Simulation summary

compound & space group & method & enthalpy of formation [eV atom⁻¹] \\
\hline
SnZrSe$_4$ & C2/m, no. 12 & rVV10 & -0.76 \\